r²SCAN gives the (0001) surface of Gd5Fe2B6 [R-3m] (ending in half a plane of Gd over 2 Gd) a workfunction of 2.95 eV.
HSE gives a substitutional Cd impurity at the Ag site in monoclinic Ag2O3S [P2_1/c] (4e Wyckoff site, (x, y, z) = (0.37, 0.11, 0.56)) a charge-state transition level (0/+) referenced to the VBM of 2.37 eV, a charge-state transition level (0/+) under the CBM of 1.14 eV, a charge-state transition level (-/0) referenced to the VBM of 2.40 eV and a charge-state transition level (-/0) under the CBM of 1.11 eV.
r²SCAN predicts that S on P's site next to a vacancy of P in zinc-blende GaP [F-43m] (remark: S_P–v_P can rearrange into a lower defect; v_P can rearrange into a lower defect) has a binding energy for S_{P}^+ + V_{P}^+ -> (S_{P}–V_{P})^2+ (energy released on pairing) of -0.13 eV.
r2SCAN with HSE06 band edges predicts that interstitial O in pyrochlore La2Hf2O7 [Fd-3m] (remark: further charges may be stable) has a charge-state transition level (0/+) referenced to the VBM of 1.01 eV, a charge-state transition level (0/+) under the CBM of 4.97 eV, a charge-state transition level (2-/0) referenced to the VBM of 1.50 eV and a charge-state transition level (2-/0) under the CBM of 4.48 eV.
r²SCAN predicts that a Si vacancy complexed with a substitutional P impurity at the Si site in tetragonal HfO4Si [I4_1/amd] (remark: P_Si–v_Si(-3) may not be converged; P_Si–v_Si(-5) has rearranged away from the named sites; P_Si–v_Si(-5) may not be converged; P_Si–v_Si can rearrange into a lower defect) has a charge-state transition level (5-/3-) referenced to the VBM of 5.69 eV.
HSE predicts that a substitutional C impurity at the O site in gamma-O7Si2Y2 (Wyckoff position 2a (0, 0, 0)) (remark: further charges may be stable) has a charge-state transition level (0/4+) referenced to the VBM of 2.34 eV, a charge-state transition level (0/4+) under the CBM of 4.39 eV, a charge-state transition level (-/0) referenced to the VBM of 3.80 eV, a charge-state transition level (-/0) under the CBM of 2.92 eV, a charge-state transition level (2-/-) referenced to the VBM of 4.69 eV and a charge-state transition level (2-/-) under the CBM of 2.03 eV.
r²SCAN predicts that the orthorhombic molybdenum carbide Mo2C(001) surface [Pbcn] (terminated by Mo over C) has a surface energy γ of 3.35 J/m².
r2SCAN with HSE06 band edges predicts that Zn vacancy in ZnGaON [Pca21] (in equilibrium with the phases into which the crystal would decompose) has a formation energy E_f of the defect with charge +4 for a Fermi level at the top of the valence band of 5.16 eV, a formation energy E_f of the defect with charge +2 for a Fermi level at the top of the valence band of 5.20 eV, a formation energy E_f of the defect with charge +1 for a Fermi level at the top of the valence band of 5.28 eV, a formation energy E_f of the defect with charge -1 for a Fermi level at the top of the valence band of 5.74 eV and a formation energy E_f of the defect with charge -2 for a Fermi level at the top of the valence band of 7.67 eV.